DFT results

A defect pair of a B substitutional on Si and a Ge substitutional on Si (B_Si–Ge_Si) in β-Si3N4 in P63/m (charge-state-specific ground-state geometry) was studied in HSE06 (remark: the supercell may bias an open shell's anisotropy; not checked against measurements), where its change in formation energy at a hydrostatic volume change of -1.5% (charge 0) equals -69 meV, its change in formation energy at a hydrostatic volume change of +1.5% (charge 0) equals 62 meV, its change in formation energy at -2% biaxial strain in the (001) plane (charge 0) equals -59 meV, its change in formation energy at +2% biaxial strain in the (001) plane (charge 0) equals -26 meV, its change in formation energy at -1% strain under uniaxial stress along [100] in the most favourable orientation (charge 0) equals -17 meV and its change in formation energy at +1% strain under uniaxial stress along [100] in the most favourable orientation (charge 0) equals -11 meV.
A defect pair of a Mg substitutional on Al and a Zn substitutional on Al (Mg_Al–Zn_Al) in wurtzite AlN in P63mc (charge-state-specific ground-state geometry) was studied in HSE06 (remark: not checked against measurements), where its relaxation volume (charge -1, Fermi level at the valence band top) equals 8.8 Å³, its relaxation volume (charge -1, Fermi level at the conduction band bottom) equals 1.8 Å³, its slope of the formation energy with tensile biaxial strain in the (001) plane (charge -1, Fermi level at the valence band top) equals -343 meV/%, its slope of the formation energy with tensile strain under uniaxial stress along [100] (charge -1, Fermi level at the valence band top, minimum over orientations) equals -125 meV/% and its slope of the formation energy with tensile strain under uniaxial stress along [100] (charge -1, Fermi level at the valence band top, maximum over orientations) equals -120 meV/%.